DFT results

crystal; space group; functional; remark; formation enthalpy [eV/atom]
MoScMgO4; #74; hybrid DFT (HSE06); -; -2.56
ZnRu3V2; #123; OFR2; -; -0.32
WCs2O2F4; #12; optB88-vdW; -; -2.89
LaZnGa; P63/mmc; DFT (PBEsol); -; -0.53
Sc2Cd2C; R-3m; DFT (r2SCAN); -; -0.46
Y4Ti4SiGe3; I4mm; DFT (PBEsol); -; -0.75
Cd5S2SeTe2; #160; DFT (PBEsol); -; -0.49
ordered Sn1.5Si1.5C; #156; r2SCAN+rVV10; -; 0.23
AlInB2P4; #6; DFT (PBEsol); -; -0.03
Ga4NP2As; Pmm2; hybrid DFT (HSE06); -; -0.36
Mg2CaAs2O8; #147; DFT (r2SCAN); -; -2.29
AuZr7; #123; PET-OMAD-S (machine-learned potential); doubtful: it relaxed to a cell whose proportions differ from the given one's by over 8%; -0.14
TiTaNbAl9; Fmm2; MACE-MPA-0 (machine-learned potential); -; -0.40
In2BP3; #119; DFT (PBEsol); -; 0.05
W3Rh5; Amm2; DFT (r2SCAN); -; -0.19
LaRu2Si2N; I4/mmm; hybrid DFT (HSE06); -; -1.06
GaIn5As2Sb4; #5; PET-OMAD-S (machine-learned potential); -; -0.11
BiAlBa2O6; #225; SevenNet-0 (machine-learned potential); -; -2.24
HgMg5O6; #12; PBEsol+D3(BJ); -; -2.41
AuCa2N; #160; SCAN; doubtful: it includes the strain energy of another functional's geometry; -0.94
RbNaMg2As2; P4mm; TPSS; -; -0.68
CoMoVTi; #216; optB88-vdW; -; -0.23
Hg6S2TeSe3; #1; DFT (PBEsol); -; -0.18
Au4Pd2Ca; #139; r2SCAN+SOC; -; -0.46
Sc2LaNO2; #164; mBEEF; -; -2.80
SrCd2S3; #71; r2SCAN+rVV10; -; -1.34
La5AuS8; I-4; SCAN; doubtful: it includes the strain energy of another functional's geometry; -2.18
ZnMgLi2H6; #146; MACE-MPA-0 (machine-learned potential); -; -0.20
ZrSrBaS4; #11; DFT (r2SCAN); -; -2.14
SiZrCN; #160; r2SCAN+rVV10; -; -0.54
ordered GeS0.8Se0.2; #139; PET-OMAD-S (machine-learned potential); -; -0.26
Zn2Hg2MgS5; #44; r2SCAN+D3(BJ); doubtful: it includes the strain energy of another functional's geometry; -0.82